Computed values

In₂GaAlS₆ (space group R3), ordered, space group R3, 100% unlike pairs | PW91 (remark: doubtful: it includes the strain energy of another functional's geometry) | energy relative to the R3 ordering with 75% unlike pairs 0.070 meV atom⁻¹